Simulation summary

r2SCAN meta-GGA gives tetragonal LaVAs2 (space group P4/nmm) a volume of 21.6 A^3/atom.
r2SCAN+U predicts that monoclinic VMoSiO5 (space group C2/c) has a volume of 11.8 A^3/atom.
r2SCAN meta-GGA gives orthorhombic FePdSb4 (space group P21212) a volume of 22.2 A^3/atom.
r2SCAN meta-GGA predicts that monoclinic YCoHfN3 (space group C2/m) has a volume of 11.4 A^3/atom.
r2SCAN meta-GGA predicts that monoclinic Ag3ScGeO5 (space group Cm) (no spin) has a volume of 13.2 A^3/atom.
r2SCAN meta-GGA gives tetragonal Mn4Fe5 (space group I4/mmm) a volume of 12.6 A^3/atom.
r2SCAN+U gives LaMnHfO5 (space group Pc) a volume of 13.2 A^3/atom.
r2SCAN+rVV10 gives Tl2ZnSnTe4 (space group I-42m) a volume of 31.7 A^3/atom.